DFT results

Calculations on Na-site Li in calcite-type sodium nitrate (1 out of 8) with r²SCAN yield a substitutional energy of -0.03 eV. With PW91, we obtain for Al substituting for Ir in IrO2 (space group P42/mnm) (1 in 8) (remark: doubtful: it includes the strain energy of another functional's geometry) a substitutional energy of -5.38 eV. Calculations on F-site H in tetragonal CrCaF₄ (space group I4/mcm) (1 out of 16) with LDA (remark: doubtful: it includes the strain energy of another functional's geometry) yield a substitutional energy of 4.70 eV. Calculations on Mg-site Sn in orthorhombic MgLi₂ (space group Cmcm) (1 out of 12) with GGA-PBE yield a substitutional energy of -1.41 eV.